{"formula": "PdCoFe2", "sg": "Cmmm, No. 65", "case": "+1% biaxial strain in the (010) plane", "xc": "GGA-PBEsol", "lattice constant a [Å]": 5.583, "lattice constant b [Å]": 12.74, "lattice constant c [Å]": 2.728, "density [g/cm³]": 9.485, "mean distance to the nearest neighbour [Å]": 2.427, "shortest distance from Fe to its first shell of neighbours [Å]": 2.260}
{"formula": "HfSiO4", "sg": "P21, No. 4", "case": "-2% biaxial strain in the (001) plane", "xc": "GGA-PBEsol", "longest distance from Hf to its first shell of neighbours [Å]": 1.946, "strain normal to the (001) plane [%]": -0.018}
{"formula": "CuCo3WTa", "sg": "R3m, No. 160", "case": "+0.5% biaxial strain in the (0001) plane", "xc": "LDA", "strain normal to the (0001) plane [%]": -0.393}
{"formula": "MnFe3Pt2Pd2", "sg": "Pmmm", "case": "+2.4% uniaxial strain along [100]", "xc": "MACE-MPA-0 (machine-learned potential)", "volume [Å³ per atom]": 14}
{"formula": "SrBaSbCl", "sg": "P4/mmm, No. 123", "xc": "GGA-PBEsol", "bulk modulus [GPa]": 31}
{"formula": "zinc-blende SiGe", "sg": "F-43m", "case": "+5.4% shear strain between [110] and [001]", "xc": "Tersoff (force field)", "energy relative to the unstrained cell [meV/atom]": 13.42, "shear stress [GPa]": 3.726}
{"formula": "ZrTi3CrN5", "sg": "I4mm", "xc": "AM05", "density of states within about 0.2 eV of the Fermi level [states/eV per atom]": 0.387, "spin polarisation near the Fermi level [%]": -10.41, "largest spin moment on one atom [μB]": 2.432}
{"formula": "ZrHf2GeO8", "sg": "R3m, No. 160", "xc": "r2SCAN+D3(BJ)-ATM", "remark": "doubtful", "mean electron effective mass [electron masses]": 1.68}
{"formula": "CuCoErB2", "sg": "I-4m2, No. 119", "xc": "MACE-MPA-0 (machine-learned potential)", "formation energy [eV per atom]": -0.3}
{"formula": "K2SbNbO6", "sg": "Pm, No. 6", "case": "+1.5% shear strain between [100] and [010]", "xc": "SevenNet-l3i5 (machine-learned potential)", "energy relative to the unstrained cell [meV/atom]": 0.800, "shear stress [GPa]": 1.292}
{"formula": "AlTi2La3O9", "sg": "P-3m1, No. 164", "xc": "AM05", "net magnetic moment [μB per atom]": 0.0}
{"formula": "AlAgKF5", "sg": "Pmmm, No. 47", "case": "+3.38% shear strain between [001] and [100]", "xc": "GGA-PBEsol", "mean distance to the nearest neighbour [Å]": 2.030, "shortest distance from K to its first shell of neighbours [Å]": 2.746, "longest distance from K to its first shell of neighbours [Å]": 2.982}
{"formula": "GeSi2N4", "sg": "Pm, No. 6", "case": "-0.5% biaxial strain in the (100) plane", "xc": "GGA-PBEsol", "longest distance from Si to its first shell of neighbours [Å]": 1.764, "strain normal to the (100) plane [%]": 0.400}
{"formula": "SnPbCl4", "case": "atomically thin sheet, +1% uniaxial strain along a shortest lattice vector", "xc": "HSE06@PBE", "remark": "doubtful: the step to a band edge, which was taken from another method's bands, may not hold here", "calculated band gap [eV]": 3.3}
{"formula": "TiHfY2O7", "sg": "Cm, No. 8", "case": "+1% biaxial strain in the (100) plane", "xc": "HSE06", "calculated band gap [eV]": 5.9}
{"formula": "PbSi3C4", "sg": "P-43m, No. 215", "xc": "PBE+D3", "remark": "doubtful: it includes the strain energy of another functional's geometry", "energy relative to the Amm2 order [meV/atom]": -31.80}